When the Pt-H pair (Pt(Si)–Hᵢ) in diamond cubic Si (net spin 1 μB at charge 0 and 0 μB at charge -1) is calculated with r2SCAN (remark: the spin is unsure; such values missed their lab check), the emission width at 0 K (hole capture at charge -1) is 0.09 eV.
We ran HSE06 on a nitrogen–silicon divacancy (V(N)–V(Si)) in beta-Si₃N₄ (on the N site with 3 Si neighbours at a mean 1.73 Å, net spin 1 μB at charge 0 and 0 μB at charge -1, in a metastable form at charge -1) (remark: such values missed their lab check) and found that its emission width at 0 K (electron capture at charge 0) is 0.61 eV and its emission width at 0 K (hole capture at charge -1) is 0.48 eV.
We ran DD-r²SCAN on a carbon–silicon divacancy (V(C)–V(Si)) in 4H-SiC [P6₃mc] (on the hexagonal site of Si and the quasi-cubic site of C, net spin 2 μB at charge 0 and 1 μB at charge -1, in a metastable form at charge -1) (remark: the spin is unsure; such values missed their lab check) and found that its emission width at 0 K (electron capture at charge 0) is 0.39 eV and its emission width at 0 K (hole capture at charge -1) is 0.36 eV.
When Os on Al's site in α-Al2O3 [R-3c] (net spin 2 μB at charge +3 and 3 μB at charge +2) is calculated with DD-r²SCAN (remark: such values missed their lab check), the emission width at 0 K (electron capture at charge +3) is 0.76 eV.
We ran HISS on a B atom occupying a Hf lattice site (B(Hf)) in monoclinic HfO₂ [P2₁/c] (net spin 1 μB at charge 0 and 0 μB at charge -1) (remark: it has rearranged away from the named sites; such values missed their lab check) and found that its emission width at 0 K (electron capture at charge 0) is 0.60 eV.
When Mo on In's site in bixbyite In2O3 [Ia-3] (on the In site with 6 O neighbours at a mean 2.19 Å, net spin 1 μB at charge +2 and 2 μB at charge +1, in a metastable form at charge +2) is calculated with HSE06 (remark: the host also self-traps holes; such values missed their lab check), the emission width at 0 K (hole capture at charge +1) is 0.52 eV.
When the vacancy-H pair (V(Ga)–Hᵢ) in wurtzite GaN [P6₃mc] (net spin 1 μB at charge -1 and 0 μB at charge -2) is calculated with r2SCAN (remark: such values missed their lab check), the emission width at 0 K (electron capture at charge -1) is 0.40 eV and the emission width at 0 K (hole capture at charge -2) is 0.30 eV.
When Li on Ga's site in β-Ga2O3 [C2/m] (on the Ga site with 4 O neighbours at a mean 1.84 Å, net spin 2 μB at charge 0 and 1 μB at charge -1) is calculated with DD-r²SCAN (remark: such values missed their lab check), the emission width at 0 K (electron capture at charge 0) is 0.60 eV.
When a Cd atom occupying a Si lattice site (Cd(Si)) in alpha-quartz SiO₂ (net spin 1 μB at charge +1 and 0 μB at charge 0) is calculated with DD-r²SCAN (remark: it has rearranged away from the named sites; the same atoms are lower as another defect; such values missed their lab check), the emission width at 0 K (electron capture at charge +1) is 0.63 eV and the emission width at 0 K (hole capture at charge 0) is 0.62 eV.
When a W atom occupying a Zr lattice site (W(Zr)) in monoclinic ZrO₂ [P2₁/c] (net spin 2 μB at charge 0 and 3 μB at charge -1) is calculated with HISS (remark: the host also self-traps holes; such values missed their lab check), the emission width at 0 K (hole capture at charge -1) is 0.50 eV.